With PBEsol, we obtain for antiperovskite ZnNi3C an electronic density of states near the Fermi level (within about 0.4 eV) of 0.702 states/eV per atom.
Calculations on a neutral Ti vacancy in monoclinic Al6Ti (C2/m, No. 12) (supercell of 56 atoms, under titanium-rich conditions) with vdW-DF-C09 (remark: doubtful: it includes the strain energy of another functional's geometry) yield a formation enthalpy of 1.8 eV.
Calculations on Ba2AuCu (Pmc21) with optPBE-vdW yield an electronic density of states near the Fermi level (within about 0.4 eV) of 0.676 states/eV per atom.
With r²SCAN, we obtain for a (100)-oriented film of CuPd2Zr (approximately 8 Å in thickness, {110}-oriented in the parent tetragonal frame, silver in place of the outermost copper) an electronic density of states near the Fermi level (within about 0.2 eV) of 0.848 states/eV per atom.
Calculations on tetragonal Mg2ZnNb3 (P4/mmm, No. 123) with PBEsol yield an electronic density of states near the Fermi level (within about 0.4 eV) of 0.711 states/eV per atom.
Calculations on K2PbSeTe (P21/m) with HSE06 yield a calculated minimum direct band gap of 1.834 eV.
With rev-vdW-DF2, we obtain for tetragonal Sr5Ge3 (I4/mcm, No. 140) an electronic density of states near the Fermi level (within about 0.4 eV) of 0.544 states/eV per atom.
With r²SCAN, we obtain for Te on the S site (site 2 of 3) in a sheet of Pt2HfS3Se3 (1 of 9 replaced) an ionization potential of 5.7 eV.
With HSE06, we obtain for Ir substituting for Ge in GeAs2Te4 (R-3m) (1 in 4) (remark: doubtful: it includes the strain energy of another functional's geometry) a substitutional energy of -0.1 eV.
Calculations on monoclinic Al6InScN8 (C2/m, No. 12) with PET-MAD-S 1.6+D3(BJ) (machine-learned potential) yield a ΔEf of -1.4 eV atom⁻¹.
Calculations on Sc substituting for Mo in WMoS2Te2 (P21/m) (1 in 4) with HSE06+D3(BJ) yield an electronic density of states near the Fermi level (within about 0.4 eV) of 0.195 states/eV per atom.
With HSE06+D3(BJ), we obtain for Cd on the Ga site (site 3 of 3) in hexagonal Ga3InSe4 (P63mc, No. 186) (1 of 18 replaced) a calculated largest eigenvalue gap in the neighborhood of the Fermi level of 0.955 eV, a calculated energy of the lowest unoccupied state relative to the highest occupied state of 0.000 eV and a largest local spin magnetic moment μ_spin of 0.123 μB.
Calculations on Ge2SnCl4F4 (C2/m) with HSE06 (remark: doubtful: it includes the strain energy of another functional's geometry) yield a ΔEf of -1.6 eV atom⁻¹.
Calculations on tetragonal AlCu2LaMg(100) surface (I-4m2, No. 119) (film 4.1 angstroms in thickness) with PET-OMat-S (machine-learned potential) yield a specific surface energy of 1.0 J/m².
Calculations on trigonal Fe2HfSr3O9 (P-3m1, No. 164) with PBEsol+DMFT yield a largest paramagnetic-state d-shell local moment at long times of 3.802 μB and a maximum instantaneous local moment of a d shell of 3.958 μB.
Calculations on cubic Ba2P(001) surface (Fd-3m, No. 227) (film 16.4 angstroms in thickness) with r²SCAN yield a specific surface energy of 0.3 J/m².
With HSE06, we obtain for Ag on the Sn site in A15 SnNb3 (Pm-3n, No. 223) (1 of 8 replaced) an electronic density of states near the Fermi level (within about 0.4 eV) of 0.902 states/eV per atom.
With PBEsol, we obtain for a neutral Ti vacancy in trigonal NbTiZr4N6 (P3m1, No. 156) (48-atom cell, chemical potentials of the pure elements) a formation enthalpy of 3.3 eV.
With HSE06, we obtain for rhombohedral CoMgO3(0001) surface (R-3, No. 148) (film 9.0 angstroms in thickness) an electron affinity of 6.8 eV.
With HISS, we obtain for monoclinic Ti2CoS4(001) surface (C2/m, No. 12) (film 15.3 angstroms in thickness) (remark: doubtful: it includes the strain energy of another functional's geometry) a specific surface energy of 1.6 J/m².
With PBEsol+D3(BJ), we obtain for hexagonal InCu3(0001) surface (P63/mmc, No. 194) (film 8.6 angstroms in thickness) an electronic density of states near the Fermi level (within about 0.2 eV) of 0.379 states/eV per atom.
Calculations on Sc3Cu6Ga5 (C2/m) with r²SCAN yield a cell length a of 12.55 angstrom, a length of lattice vector b of 8.596 angstrom and a lattice constant c of 4.154 angstrom.
With HSE06, we obtain for trigonal ZrHfC(11-20) surface (P3m1, No. 156) (film 4.9 angstroms in thickness) a work function Φ of 3.1 eV.
With GAM, we obtain for monoclinic Pb2Cs2STe2(010) surface (C2/m, No. 12) (film 10.5 angstroms in thickness) a calculated minimum direct band gap of 1.287 eV.